First-principles data

Zr3Al2 in P42/mnm was studied in r2SCAN, where its magnetic moment per atom equals 0.00 μB/atom. C16H12Cu2HgI4N2S in C2/c was studied in r2SCAN+rVV10, where its average electron effective mass equals 0.67 m₀. RbSbOSe in Cc was studied in r2SCAN+rVV10, where its hole eff. mass (c direction) equals 0.59 m₀, its mh* along b equals 3.1 m₀ and its mh* (⊥ bc plane) equals 6.8 m₀. Within r2SCAN+rVV10, Ba1 O4 Rb1 Ta1 in P2_1/m, monoclinic is found to have an average Bader volume per Rb atom of 27.2 Å³, an average Bader volume per Ba atom of 26.5 Å³, an average Bader volume per Ta atom of 12.0 Å³ and an average Bader volume per O atom of 19.5 Å³. Within r2SCAN+rVV10, Ba1 Ga2 Sb2 in Pnma, orthorhombic is found to have an average Bader volume per Ba atom of 28.0 Å³, an average Bader volume per Ga atom of 20.4 Å³ and an average Bader volume per Sb atom of 38.3 Å³. In2 La6 Ni1 Rh1 in P-1, triclinic was studied in r2SCAN, where its number of electrons in occupied 4d states per Rh atom equals 8.2, its normalized first moment of the occupied Rh 4d projected density of states about EF equals -3.32 eV, its number of electrons in occupied 5s states per In atom equals 1.3, its normalized first moment of the occupied In 5s projected density of states about EF equals -5.00 eV, its number of electrons in occupied 5p states per In atom equals 2.4 and its normalized first moment of the occupied In 5p projected density of states about EF equals -0.94 eV. Ba3Ag2In4 in C2/m was studied in r2SCAN, where its imaginary dielectric function ε2 (interband only) at 0.5 eV equals 38, its imaginary dielectric function ε2 (interband only) at 0.75 eV equals 23, its imaginary dielectric function ε2 (interband only) at 1 eV equals 22, its imaginary dielectric function ε2 (interband only) at 1.25 eV equals 28, its imaginary dielectric function ε2 (interband only) at 1.5 eV equals 27 and its imaginary dielectric function ε2 (interband only) at 2 eV equals 17. CoNi4Ru in C2/m was studied in r2SCAN, where its nearest-neighbour spacing d(Ni–Ni) equals 2.46 Å, its first-neighbor distance r(Co–Ni) equals 2.48 Å and its first-neighbor distance r(Co–Ru) equals 2.51 Å. Within r2SCAN, Cu2 Ge1 Hg1 S3 Te1 in Cm, monoclinic is found to have an average electron effective mass of 0.09 m₀. Within r2SCAN, NiAs-type CoAs is found to have a number of electrons in occupied 3d states per Co atom of 8.0, a normalized first moment of the occupied Co 3d projected density of states about EF of -2.02 eV, a number of electrons in occupied 4s states per As atom of 1.7, a normalized first moment of the occupied As 4s projected density of states about EF of -11.92 eV, a number of electrons in occupied 4p states per As atom of 3.6 and a normalized first moment of the occupied As 4p projected density of states about EF of -4.46 eV. Within r2SCAN, Ag1 C1 La2 Mn1 in P4/mmm, tetragonal is found to have a reflectivity at 450 nm of 40 %, a reflectivity at 550 nm of 48 %, a reflectivity at 633 nm of 44 % and a reflectivity at 650 nm of 43 %. Within r2SCAN, ordered Nb2Sn0.5Ge0.5B in P-6m2, hexagonal is found to have an average Bader volume per Nb atom of 14.1 Å³, an average Bader volume per Sn atom of 24.2 Å³, an average Bader volume per Ge atom of 19.8 Å³ and an average Bader volume per B atom of 12.5 Å³. Sr2(HF2)(PF6)F2 in P-1 was studied in r2SCAN shifted to the HSE06 gap, where its 589 nm refractive index along an indicatrix axis inclined at 32° to b equals 1.40, its 589 nm refractive index along an indicatrix axis inclined at 49° to a equals 1.42 and its RI at 589 nm (28° from the c axis) equals 1.43. Within r2SCAN, Ga1 Sn3 Sr4 in Pmm2, orthorhombic is found to have a CIELAB lightness L* of 73, a CIELAB red-green coordinate a* of -4, a CIELAB b* (+ yellow, − blue) of 2 and a metric chroma C*ab of 4. Cs3Cu3As2 in R-3m was studied in r2SCAN+rVV10, where its number of electrons in occupied 4p states per As atom equals 4.5 and its DOS-weighted average of E − E_VBM over occupied As 4p states equals -1.84 eV. Ni1 Te1 in P4/nmm, tetragonal was studied in r2SCAN+rVV10, where its magnetic moment per atom equals 0.00 μB/atom. Co1 Ge2 Sc2 in C2/m, monoclinic was studied in r2SCAN, where its number of electrons in occupied 3d states per Sc atom equals 1.9, its normalized first moment of the occupied Sc 3d projected density of states about EF equals -2.00 eV, its number of electrons in occupied 3d states per Co atom equals 7.9, its normalized first moment of the occupied Co 3d projected density of states about EF equals -1.95 eV, its number of electrons in occupied 4s states per Ge atom equals 1.4 and its normalized first moment of the occupied Ge 4s projected density of states about EF equals -9.16 eV. Ag2 Ru1 Y5 in Pbam, orthorhombic was studied in r2SCAN, where its unscreened plasma frequency equals 2.30 eV, its root-mean-square Fermi velocity equals 2.54 ×10⁵ m/s, its ρ0 × λ equals 25.9 ×10⁻¹⁶ Ω m², its minimum plasma energy ħω_p equals 1.91 eV, its highest plasma frequency ωp in any direction equals 2.83 eV and its electrical resistivity times electron mean free path (ρ·λ) for transport along the best axis equals 18.7 ×10⁻¹⁶ Ω m². Within HSE06, Ag1 Br5 Cs6 in C2/m, monoclinic is found to have a calculated lowest direct bandgap of 3.14 eV and a calculated band-gap energy (incl. SOC) of 3.10 eV. O12 Se2 Ta3 Tl1 in P-3m1, trigonal was studied in r2SCAN, where its cell volume per atom equals 15.1 Å3/atom. Within r2SCAN, Ga5 Mn1 V1 in Cmmm, orthorhombic is found to have a (ρλ)_max (worst transport axis) of 39.4 ×10⁻¹⁶ Ω m² and a current spin polarisation P of 21 %. V2Ir9Pt in P4/mmm was studied in r2SCAN, where its (ρλ)_max (worst transport axis) equals 16.3 ×10⁻¹⁶ Ω m². Within r2SCAN, Ca1 Co9 Sc2 in R-3m, rhombohedral is found to have an unscreened plasma frequency of 3.24 eV, a root-mean-square Fermi velocity of 2.55 ×10⁵ m/s, a ρ0 × λ of 16.3 ×10⁻¹⁶ Ω m², a minimum plasma energy ħω_p of 3.17 eV, a highest plasma frequency ωp in any direction of 3.28 eV and an electrical resistivity times electron mean free path (ρ·λ) for transport along the best axis of 15.7 ×10⁻¹⁶ Ω m². Within r2SCAN+rVV10 shifted to the HSE06 gap, At2 Sn1 in P6_3mc, hexagonal is found to have an index of refraction at 589 nm for light polarized perpendicular to the c-axis of 3.57 and a refractive index n in the crystallographic c direction at λ = 589 nm of 3.44. Within r2SCAN, N1 Ni4 Zn1 in C2/c, monoclinic is found to have an average Bader volume per Ni atom of 10.8 Å³, an average Bader volume per Zn atom of 11.5 Å³ and an average Bader volume per N atom of 7.5 Å³. Ge10 Rh4 Tb5 in P4/mbm, tetragonal was studied in r2SCAN, where its first-neighbor distance r(Rh–Ge) equals 2.43 Å, its nearest-neighbour spacing d(Ge–Ge) equals 2.47 Å and its first-neighbor distance r(Tb–Ge) equals 2.92 Å. Bi1 Sb1 Se5 Sr2 in Cmc2_1, orthorhombic was studied in r2SCAN+rVV10, where its formation energy relative to the convex hull equals 89 meV per atom, its atomisation energy per atom equals 3.71 eV per atom, its theoretical density equals 5.74 g/cc and its formation energy with SOC equals -1.150 eV per atom. Within r2SCAN, Ce2PoO2 in I4/mmm is found to have an electron DOS effective mass of 0.99 m₀, an electron effective density of states (Nc) at room temperature of 2.5e+19 cm⁻³, an energy offset of the next same-spin conduction band of 0.14 eV, an exchange splitting between the conduction band minima of the two spin channels of 0.61 eV, a hole effective mass of 3.8 m₀ and a valence band DOS mass of 2.9 m₀. Within r2SCAN+rVV10 shifted to the HSE06 gap, Cr2 O8 Pt1 in C2/m, monoclinic is found to have a calculated E_onset − Eg of 0.39 eV, a photon energy hν at the 10 per micron onset of direct absorption of 3.23 eV, an α_dir(589 nm) of 0.00 per μm and an ideal solar cell efficiency η (thickness L = 0.5 μm, direct absorption) of 10.3 %. F2 Mg7 O22 Si8 in Pnnm, orthorhombic was studied in r2SCAN, where its elastic stiffness C44 equals 41.3 GPa, its elastic stiffness C55 equals 71.2 GPa and its elastic stiffness C66 equals 40.1 GPa. Within r2SCAN, 99Ru Mössbauer spectroscopy of Ge6 Lu4 Ru7 in Im-3m, cubic is found to have an average isomer shift relative to Ru metal of -0.32 mm/s. Within r2SCAN, B1 Rb1 S4 U1 in P2_1/m, monoclinic is found to have an energy separation between the spin-up and spin-down valence band maxima of 0.56 eV and an E_CBM(opposite spin) − E_CBM of 0.86 eV.